HSE06 on r2SCAN geometries gives an O atom (bonded to 1 In, 1 Ga and 1 Zn; 2.95 Å from the defect) at an O vacancy holding one H (charge +1; as H on metal; the missing O was bonded to 3 In; nearest metals In at 2.0 Å, In at 2.1 Å, In at 2.3 Å, Zn at 3.1 Å and In at 3.1 Å) in amorphous InGaZnO4 (remark: such values missed their lab check; a learned potential made the glass) a ¹⁷O NMR quadrupolar coupling parameter C_Q of 4.64 MHz.